Q: What does r²SCAN + dilute-defect thermodynamics give for zirconium disilicide [Cmcm, No. 63] (Zr excess of 0.2 at.%) (remark: this method missed its lab check on diffusion in compounds; a lower path may exist)?
A: The total effective barrier to diffusion via V_Zr in the a direction at 300 °C, formation and migration included is 8.31 eV, the apparent a-axis diffusion activation energy at 300 °C, Si antisite–vacancy complex mechanism, formation plus migration is 11.15 eV, the apparent a-axis diffusion activation energy at 300 °C, Zr antisite–vacancy complex mechanism, formation plus migration is 2.25 eV, the Q2V,eff (∥ a, 300 °C), E_f,2V + Em,2V is 5.83 eV and the effective activation energy for Zr interstitial-mediated diffusion along the a axis at 300 °C (formation + migration) is 4.73 eV.